DFT results

compound & space group & theory & result \\
\hline
MnCo8 & I4/mmm & r²SCAN & maximum on-site magnetic moment 3.47 μ_B; μ0M 2.09 T; abs((N_↑ − N_↓)/(N_↑ + N_↓)) at EF 52 %; energy of the lowest non-ferromagnetic order relative to the ferromagnetic state 89 meV per magnetic atom \\
Ba3Al2P4 & Pnma & diffusion Monte Carlo on cohesion (with LDA's fixed nodes, against r²SCAN) & cohesive energy correction ΔE_coh from diffusion quantum Monte Carlo -0.08 eV atom⁻¹ \\